Simulation summary

the (10-10) PdNi3 surface (R-3m, no. 166) (3.7 Å film) was studied in DFT-HSE06, where its density of states within about 0.2 eV of the Fermi level equals 0.347 states/eV per atom, its spin polarisation near the Fermi level equals -27.87 % and its largest spin moment on one atom equals 1.314 μB.

the (001) ScGe2 surface (Cmcm, no. 63) (9.4 Å film) was studied in HISS, where its density of states within about 0.2 eV of the Fermi level equals 0.278 states/eV per atom.

Within DFT-PBEsol, a (10-10) thin film of ZrAuIn (about 12 Å thick (on the ordered crystal's own axes), with Cu for the outermost Au) is found to have a density of states within about 0.2 eV of the Fermi level of 0.652 states/eV per atom, a spin polarisation near the Fermi level of 0.00 % and a largest spin moment on one atom of 0.433 μB.

Within DFT-PBEsol, an atomically thin sheet of IrNi3Se8 (P-3m1, no. 164) (2 layers) is found to have a density of states within about 0.2 eV of the Fermi level of 0.417 states/eV per atom.

The (100) surface of MgZrRh (P4/nmm) (6.5 Å film) was studied in DFT-r2SCAN, where its density of states within about 0.2 eV of the Fermi level equals 0.619 states/eV per atom.

Within DFT-r2SCAN, the (110) Pt3Ag5 surface (P4/mmm, no. 123) (7.9 Å film) is found to have a density of states within about 0.2 eV of the Fermi level of 0.602 states/eV per atom.

Within EV93, a (110) thin film of Zr2MnRh (about 11 Å thick, with Fe for the outermost Mn) is found to have a density of states within about 0.2 eV of the Fermi level of 0.769 states/eV per atom.

the (100) SrAgZn2In surface (Imm2, no. 44) (8.6 Å film) was studied in DFT-r2SCAN, where its density of states within about 0.2 eV of the Fermi level equals 0.535 states/eV per atom.

Within DFT-PBEsol, the (11-20) Ni2AuInSb surface (P3m1, no. 156) (4.2 Å film) (remark: doubtful) is found to have a density of states within about 0.2 eV of the Fermi level of 0.820 states/eV per atom.

Mg3IrAu2 (P4/mmm, no. 123) was studied in v2-sregTM, where its density of states within about 0.2 eV of the Fermi level equals 0.276 states/eV per atom.

Within HISS, Sc5MnCu4 (P4/mmm, no. 123) is found to have a density of states within about 0.2 eV of the Fermi level of 0.511 states/eV per atom, a spin polarisation near the Fermi level of 2.96 % and a largest spin moment on one atom of 4.392 μB.

the (100) Mo2PtPd6 surface (C2/m, no. 12) (11.0 Å film) was studied in WC, where its density of states within about 0.2 eV of the Fermi level equals 0.889 states/eV per atom.